First-principles data

Within CHGNet 0.3.0+D3(BJ) (machine-learned potential), ordered W0.5Mo0.5S2 (P-3m1) (ε_biax = -3% in the (0001) plane) is found to have a cell volume per atom of 17 Å³ per atom.

Within DFT (PBEsol), an ultrathin sheet of As2S3 (diarsenic trisulfide) is found to have a calculated E_gap of 2.0 eV.

CaZnFe4O8 (R3m) was studied in DFT (PBE), where its enthalpy of formation equals -1.5 eV/atom.

VZrS2Se2 (P-3m1) (+3% (0001) biaxial strain, out-of-plane dimension fixed) was studied in PBE+D3(BJ), where its N(E) within ~0.2 eV of EF equals 0.519 states/eV per atom, its spin polarization around the Fermi energy equals 76.96 %, its largest local magnetic moment (spin contribution) equals 1.280 μB, its E_strained − E_unstrained equals 14.72 meV/atom and its average in-plane stress (tensile positive) equals 3.693 GPa.